DFT results

When V2Rh3Ir3 in Pm is calculated with r²SCAN, the density of states at the Fermi energy including spin-orbit interaction is 0.45 per eV per atom and the SOC-corrected cohesive energy is 6.02 eV atom⁻¹.
We ran r2SCAN+rVV10 on Cd2SbP2I in C2/c and found that its density of states effective mass for electrons is 0.67 m_e, its electron effective density of states (Nc) at 300 K is 1.4e+19 cm^-3, its ΔE to next CB is 0.44 eV, its hole effective mass is 0.95 m_e, its hole DOS effective mass is 1.6 m_e and its valence band effective density of states Nv at 300 K is 5.1e+19 cm^-3.
We ran r²SCAN on Sr2CaPd3As4 in P-4m2 and found that its mass density is 6.34 g/cm³.
When beta-manganese tetraborate is calculated with r2SCAN+U, the nearest-neighbour B–O distance is 1.42 Å and the nearest-neighbour Mn–O distance is 2.13 Å.